Computed values

The reaction Hhfac → hfac* + H* (by O-H scission, opening one of the surface's Si-N bonds; Hhfac = hexafluoroacetylacetone (enol)) on amorphous Si3N4 with 4.3 NH2 and 4.3 NH per nm² (1.16 nm² cell, gas at 10 Pa) was studied in transition-state theory on r2SCAN+rVV10 (remark: this method missed its lab check on sticking probabilities; its edge-sharing tetrahedra may be unusually reactive; one patch of a glass that a learned potential made; the product can fall back, so it assumes a further step that takes 1 s; the slab has a lower form; with estimated vibrations), where its log10 of the net rate per site in s⁻¹, ignoring competing reactions (150 °C) equals -4.4, its log10 of the net rate per site in s⁻¹, ignoring competing reactions (250 °C) equals -6.2, its log10 of the net rate per site in s⁻¹, ignoring competing reactions (350 °C) equals -7.4 and its log10 of the net rate per site in s⁻¹, ignoring competing reactions (450 °C) equals -8.3. The reaction phenol → OPh* + H* (by O-H scission, opening one of the surface's Si-O bonds) on a-SiO$_2$ (4.1 OH/nm²) (1.45 nm² cell, gas at 10 Pa) was studied in transition-state theory on optB88-vdW//r2SCAN+rVV10 (remark: r2SCAN+rVV10 missed its lab check on sticking probabilities; a lower path may exist; one patch of a glass that a learned potential made; the adsorbed and transition states count from slightly different forms of the surface; the product can fall back, so it assumes a further step that takes 1 s; the slab has a lower form; with estimated vibrations), where its log10 of the net rate per site in s⁻¹, ignoring competing reactions (150 °C) equals -5.9, its log10 of the net rate per site in s⁻¹, ignoring competing reactions (250 °C) equals -4.9, its log10 of the net rate per site in s⁻¹, ignoring competing reactions (350 °C) equals -6.2 and its log10 of the net rate per site in s⁻¹, ignoring competing reactions (450 °C) equals -7.3. The reaction [C6H5N]H* + Hf(NEtMe)4 → [C6H5N]Hf(NEtMe)3* + HNEtMe (Hf(NEtMe)4 = tetrakis(ethylmethylamido)hafnium) at a full inhibitor layer of aniline (bound by aniline → C6H6N* + ½ H2; 1.9 per nm²) on clean Ru(0001) surface (1.57 nm² cell, gas at 10 Pa) was studied in transition-state theory on optB88-vdW//r2SCAN+rVV10 (remark: not checked against measurements; with estimated vibrations), where its log10 of the net rate per site in s⁻¹, ignoring competing reactions (150 °C) equals 2.5, its log10 of the net rate per site in s⁻¹, ignoring competing reactions (250 °C) equals 0.7 and its log10 of the net rate per site in s⁻¹, ignoring competing reactions (350 °C) equals -0.5.